Simulation summary

## slab model of the antipolar orthorhombic Pbca Hf0.5Zr0.5O2 (211) surface (free-standing, 5 cation layers), indexed with a = 10.0 Å, b = 5.2 Å, c = 5.1 Å, alternating Hf/Zr planes, -1.5% in-plane biaxial strain, unpassivated
one-shot HSE06 on r2SCAN+rVV10 orbitals and geometries results
remark: not checked against measurements
γ_surf (mean of both faces, relative to the equally strained crystal): 1.1 J m-2
total energy referenced to the zero-strain bulk monoclinic phase (space group P21/c): 376.9 meV per cation
E_rel of the parent bulk at equal strain (ref. unstrained bulk m-phase, P21/c): 75.3 meV per cation

## a free-standing (111) film of 3 cation layers cut from monoclinic (P21/c) HfO2, with 4 × (O replaced by 2 F) on each face per 49 Å² cell
r2SCAN+rVV10 results
remark: not checked against measurements
γ_surf (mean of both faces, relative to the crystal and free HF and H2O at 0 K): -0.8 J m-2
E − E_ref (ref.: bulk monoclinic P21/c with isolated HF and H2O at 0 K): -380.7 meV per cation
oxygen-to-fluorine substitution energy of the bare film per O replaced by 2 F (reactant HF, byproduct H2O, negative if favorable): -1.864 eV
shift in bulk-based ionization potential from the bare-slab value (averaged over both surfaces): 2.66 eV